Simulation summary

[DFT (r2SCAN)] Cr-doped Σ11 (113)[1-10] symmetric tilt grain boundary in bcc Mo, solute on the Mo site 1.5 Å away from the interface plane, boundary area of 0.99 nm² per solute atom (remark: this method missed its lab check): segregation energy relative to a substitutional site in bulk Mo (negative = favorable segregation) = -0.36 eV
[PBEsol on HSE06 geometries] bixbyite In2O3 in Ia-3, Cr on In's site, charge +2, spin 1/2, on the In site with 6 O at a mean 2.19 Å, about C2 symmetry, nucleus: Cr with 6 O at 1.73 to 2.24 Å, part of the defect and with the most spin: site spin magnetisation (Voronoi-cell integration) = 1.002 electrons
[r2SCAN+rVV10] hydroxylated monoclinic HfO2(001) surface (7.6 bridging OH/nm²), surface Hf atom (bonded to 8 O; 4.2 Å below the adsorbate-free surface's top heavy atom) beside reacted F2 (split into 2 × F (on Hf)), adsorbate coverage of 0.95 per nm² (remark: other products may be lower): length of the shortest hafnium–oxygen bond = 2.04 angstrom, largest bond length d(Hf–O) = 2.49 angstrom
[transition-state theory on r2SCAN+rVV10] single Co adatom on Pd-substituted Cu(111) (Pd in 1/4 of the top layer) (remark: not checked against measurements; the added element's arrangement is assumed; only a scale, as the barrier is under 3 kT): single-path hopping rate in the most favourable direction at 400 °C = 1.3e+11 s⁻¹
[binary-encounter-Bethe (BEB) theory on G0W0 levels//ωB97X-D3(BJ)] gaseous Sc(NHMe)3, name: tris(methylamido)scandium (remark: not checked against measurements): maximum total ionisation cross section by electron impact = 22.2 Å², electron energy at the peak of the ionisation cross section = 72 eV
[PBEsol ΔSCF on r2SCAN geometries] 4H-silicon carbide, C-site F complexed with a vacancy on the Si sublattice, 4H polytype, charge -3, on the Si site with 4 C at 1.88 to 1.89 Å and the C site with 4 Si at 1.88 to 1.90 Å, atom: F with 1 Si at 1.62 Å, part of the defect (remark: such values missed their lab check, which had only other elements): ΔEB(F 1s) relative to F_C (q = +1) = -3.19 eV
[r2SCAN+rVV10//rev-vdW-DF2] reaction Si2H6* → 2 SiH3* on Rh(111) precovered with 2.5 Me-amd per nm², 1.57 nm² cell, Me-amd: N,N'-dimethylacetamidinate (remark: not checked against measurements; it may split as it lands; a bond is so stretched that an adsorbate may be little more than its pieces; the slab's lower magnetic state isn't used): energy change of the surface reaction, each species adsorbed on its own = -5.26 eV
[PBE0-D3(BJ) on r2SCAN+rVV10 geometries] InGaZnO4 in non-crystalline form, reaction Zn-O + H2 → Zn-H + H-O of one molecule with one Zn-O bond, for cleavage of an individual 1.97 Å Zn–O bond chosen for a low-lying transition state, target Zn bearing 4 O, departing O shared by 2 Zn and 2 In at 84°, 113° and 166° to that bond (remark: barely checked against measurements; a learned potential made the glass; probably about 0.2 eV too low, to judge by coupled cluster on molecules; the search is unsure in glasses with a metal; reducing the cations instead may be far more favourable): energy of the transition state with respect to the separated reactants (free molecule and glass) = 0.81 eV, transition-state energy above the molecule's lowest state beside the bond = 0.68 eV
[rev-vdW-DF2] uncoated hexagonal La2O3 (0001), ordered monolayer of the alcohol C8H18O (R-OH → RO* + H*, R = octyl, H* on a surface anion), 4.99 × 10¹⁴ molecules/cm², 2 per cell (remark: this kind of calculation missed its lab check; such tilts were far too large; includes a rearrangement of the surface): average tail tilt angle from the surface normal = 41.5 degrees
[r2SCAN+rVV10] β-Si3N4(0001) with 6.0 Cl and 6.0 NH per nm², etch step (*N)2(*NH)SiCl + HCl(g) + H2O(g) → (*N)(*NH)SiCl2 + *NH + H2O(g) (HCl breaking the Si-N back bond (to *N), with H2O as the proton's relay), 1.50 nm² cell (remark: one edge is a state of the slab's back): calculated HOMO–LUMO gap of the thin slab before the step, including surface states = 4.57 eV
[r2SCAN on HSE06 geometries] zinc-blende SiGe, Co interstitial defect, an ordered alloy, charge 0, spin 3/2, about Td symmetry, nucleus: Ge with 4 Si at 2.40 Å, 4.81 Å from the atom with the most spin, mean of 4 alike: site spin magnetisation (Voronoi-cell integration) = 0.000 electrons
[PBEsol on r2SCAN geometries] molybdenum mononitride in No. 62, Ga interstitial defect (remark: not checked against measurements; the perfect host can distort, which makes this less sure; it pushes an atom of N off its site): heat of solution of Ga from bulk gallium = 7.20 eV
[DFT (r2SCAN)] Ni3Sn4 in No. 12, Ni3Sn4-type, b < c < a setting, monoclinic angle β = 105°, [001] uniaxial tension under relaxed lateral and shear stresses: elastic strain energy per atom under a tensile strain of 11.2% = 62.0 meV/atom, elastic strain energy per atom under a tensile strain of 12.5% = 69.0 meV/atom
[PBE0-D3(BJ)/SMD//B3LYP-D4] the aqueous cleavage of the Ge-Ge bond of Ge(GeH3)(OH)2-GeH3 (a cluster model of germanium) by HF2⁻, 6 further explicit waters, etchant at 1 mol/L, associative path (remark: this method missed its lab check; the change with temperature is unreliable; ωB97M-V's barriers for Ge and SiGe are far above those from measured etch rates): log10 of the per-bond transition state theory rate in s⁻¹ at 80 °C in 1 M etchant = -6.2
[r2SCAN+rVV10] hydroxylated α-cristobalite SiO2(101) (single silanols, 4.9 OH/nm²), band of the Si-O stretch of OH bonded to Si (mixed with the bend of OH bonded to Si; motion of the slab's own bonds; the lower in wavenumber of 2 such; 2 modes per cell) at the reacting site after the step Ru(chd)(CO)3 → Ru(chd)(CO)2* + CO (chd = 1,3-cyclohexadiene), simulation cell of 1.6 nm² (remark: such values missed their lab check in r2SCAN+rVV10; the product may have lower forms): intensity-weighted mean harmonic frequency = 924 cm-1, harmonic frequency with H replaced by D = 820 cm-1
[r2SCAN on HSE06 geometries] BN in F-43m, Cu on B's site, charge -1, spin 1/2, about Cs symmetry, nucleus: N with 3 B at 1.49 to 1.51 Å and 1 Cu at 1.81 Å, 1.81 Å from the atom with the most spin (remark: in a test radical the isotropic part was over 25% off the all-electron value): ¹⁴N isotropic hyperfine coupling constant = 8.95 MHz, axial part b of the ¹⁴N hyperfine interaction (A∥ = a_iso + 2b) = 6.50 MHz
[harmonic transition-state theory on RPBE//rev-vdW-DF2] the reaction SiH2I2* → SiHI2* + H* on Si-terminated NbSi2(10-12) precovered with 7.8 CH3O per nm², 1.53 nm² cell (remark: the barrier may be too high, as the path starts above the reactants' lowest state; the surface itself rearranges; the layer rearranges into a higher form than its reference, and a lower one may exist; the barrier may be too low, as DFT didn't follow the whole path): log10 of the reactive sticking probability at 300 °C, assuming no blocking by the layer = -23.7
[DFT (r2SCAN)] added In atom in a-Ti38B25N37, relaxation started from the biggest holes in the network, averaged over sites (remark: not checked against measurements; a learned potential made the glass): insertion energy relative to bulk In = 2.07 eV
[r2SCAN ΔSCF on HSE06 geometries] orthorhombic Hf0.5Zr0.5O2(100)/amorphous SiO2 stack, O atom (bonded to 2 Zr at 2.01 to 2.25 Å and 1 Hf at 2.08 Å; 2.4 Å from the defect's centre; 3.1 Å into the orthorhombic Hf0.5Zr0.5O2 from the interface) at an O vacancy (charge +2; 4.5 Å into the orthorhombic Hf0.5Zr0.5O2 from the interface) in a stack (remark: atoms' shifts narrowly missed their lab check; one small model of the interface; the alloy is an ordered stand-in; includes a wider rearrangement of the stack): O 1s binding energy shift with respect to the same atom without the defect = 0.74 eV
[ωB97M-V//ωB97X-D3(BJ)] intermediate of the gas-phase reaction Al(CH3CH(CH3)O)(CH3)2 + Si(OH)3(Si(OH)3) → Al(CH3CH(CH3)O)(Si(OH)3)(CH3) + Si(OH)3(CH3), singlet, whose only reacting bonds are the old Si-Si and the new Si-C; second reactant: a molecular model of an oxygen vacancy, which is an Si-Si bond; surface modeled: silica (remark: not checked against measurements): enthalpy at 298 K with respect to the infinitely separated reactants = -123.9 kJ/mol
[r2SCAN+rVV10] bilayer of GaSe-type In2SSe (S-In-In-Se from the bottom) on InSe in AbbA BaaB stacking, anion positions in capital letters, lowest plane first, strained to remove the lattice mismatch (remark: not checked against measurements): perpendicular distance between facing atomic planes of neighbouring layers = 3.095 angstrom, electrostatic potential difference (vacuum above minus vacuum below) = 113.4 mV, interlayer shear mode of rigid layers = 13.1 cm-1, rigid-layer breathing mode frequency = 24.6 cm-1, Δne transferred from the lower to the upper layer = 1.32 ×10¹² cm⁻²
[DD-PBE0] interstitial H in amorphous In-Zn oxide (In:Zn = 5:1), mean over samples, Fermi level at the conduction band minimum, against ½H2 (remark: a learned potential made the glass; the activation energy is too high, to judge by measurements; some of HISS's saddles weren't converged): formation energy of the most stable site plus percolation barrier for migration, charge +1 = -0.10 eV
[r2SCAN-D4/SMD//B3LYP-D4] aqueous oxidation of the Si-H bond of SiH-H on an edge of a ten-atom cage cut from silicon and capped with H, as on a (100) face (a cluster model of silicon) by H2O2 with F⁻, extra explicit H2O: 3, etchant: 1 M and preassociated, oxidation: multistep (remark: this method missed its lab check; the change with temperature is unreliable): log₁₀(k_TST/s⁻¹) per bond (80 °C, [preassociated etchant] = 1 M) = 0.0
[HSE06 on r2SCAN geometries] aluminum arsenide in No. 216, substitutional Cu on the Al site at the Al-core 90° Shockley partial, Burgers vector 1/6⟨112⟩, line along ⟨110⟩, glide plane (111), core structure: glide set, with the double-period reconstruction, one defect per 16.1 Å of line (remark: not checked against measurements): most stable charge state at the dislocation core with the Fermi level at mid-gap = 2 e, most stable charge state in the bulk with the Fermi level at mid-gap = -1 e, ε(+1/0) − E_VBM in the bulk = 0.08 eV, ε(0/-1) − E_VBM in the bulk = 0.47 eV, ε(-1/-2) − E_VBM in the bulk = 1.05 eV